Task: estimate the r2SCAN result for alpha-CTa2 (P-3m1).
Answer: electronic DOS in a window of about ±0.2 eV centered on the Fermi energy 0.225 states/eV per atom and mean Fermi velocity ⟨vF⟩ 5.003 10⁵ m/s

Q: What does HSE06 give for the Hf-Pd-Fe-Ga compound HfPdFeGa (F-43m) (remark: not the ground state)?
A: The magnetization M is 0.43 μB/atom.